When the (110) surface of MnFe4Ni5 [P4/m] (7.8 Å film) is calculated with r2SCAN, the work function φ is 4.15 eV.
When Sc<sub>2</sub>VC<sub>2</sub> (010) [C2/c] (9.7 Å film) is calculated with HSE06, the work function φ is 3.09 eV.